DFT results

1. amorphous HfO2 surface with an OH density of 6.7 nm⁻², reaction Hf(NMe2)4 → HfC8H24N4(H)* (in which the surface's O-H bond parts, with what it took from the surface in brackets; Hf(NMe2)4 = tetrakis(dimethylamido)hafnium) at a full inhibitor layer of benzotriazole (bound by benzotriazole + OH* → C6H4N3* + H2O; 4.2 per nm²), 1.19 nm² slab cell, gas phase at 10 Pa: transition-state theory on optB88-vdW//r²SCAN+rVV10 (remark: not checked against measurements; a product has no bond to the surface, and might desorb; includes a rearrangement of the surface; one patch of a glass that a learned potential made; other bonds change too; the inhibitors move aside, over an unknown barrier; with estimated vibrations) log10 of the reverse rate constant in s⁻¹ at 250 °C -6.8
2. pristine W(110), MoO2Br2 adsorbed on a full inhibitor layer of (dimethylamino)trimethylsilane (bound by SiMe3(NMe2) → SiC5H14N* + ½ H2; 2.0 per nm²), slab cell with a surface area of 1.48 nm²: transition-state theory on optB88-vdW//r²SCAN+rVV10 (remark: not checked against measurements; with estimated vibrations) kB T² d ln k_des/dT for molecular desorption at 400 °C 3.91 eV, log10 of the rate coefficient for molecular desorption in s⁻¹ at 250 °C -18.6, log10 of the rate coefficient for molecular desorption in s⁻¹ at 400 °C -10.1, log10 of the rate coefficient for molecular desorption in s⁻¹ at 550 °C -4.8
3. bare (100) face of TiN, reaction Ru(EtCp)2 → C14H17Ru* + H* (by C-H scission, on the surface's metal atoms; Ru(EtCp)2 = bis(ethylcyclopentadienyl)ruthenium) at a full inhibitor layer of phenylphosphonic acid (bound by PhPO3H2 → PC6H6O3* + ½ H2; 4.5 per nm²), 1.78 nm² slab cell, gas phase at 10 Pa: transition-state theory on rev-vdW-DF2//r²SCAN+rVV10 (remark: not checked against measurements; from a constrained structure, not a true saddle; its electronic state is in doubt; the final products' energy is unknown; with estimated vibrations) log10 of the site-normalised net rate (s⁻¹) at 150 °C, parallel reactions not considered -37.1, log10 of the site-normalised net rate (s⁻¹) at 250 °C, parallel reactions not considered -30.2, log10 of the site-normalised net rate (s⁻¹) at 350 °C, parallel reactions not considered -25.4
4. amorphous SiO2 surface with an OH density of 4.1 nm⁻², reaction Mo(CO)6 → Mo(CO)5* + CO at a full inhibitor layer of (dimethylamino)dimethyl(octyl)silane (bound by SiMe2(nOct)(NMe2) + H* → SiC10H23* + C2H7N; 2.8 per nm²), 1.45 nm² slab cell, gas phase at 10 Pa: transition-state theory on HSE06-D3(BJ)//r²SCAN+rVV10 (remark: not checked against measurements; a higher saddle may lie on the way; an unconfirmed saddle; one patch of a glass that a learned potential made; the separated products may be too high; the slab has a lower form; with estimated vibrations) log10 of the site-normalised net rate (s⁻¹) at 150 °C, parallel reactions not considered -27.9, log10 of the site-normalised net rate (s⁻¹) at 250 °C, parallel reactions not considered -22.6, log10 of the site-normalised net rate (s⁻¹) at 350 °C, parallel reactions not considered -19.1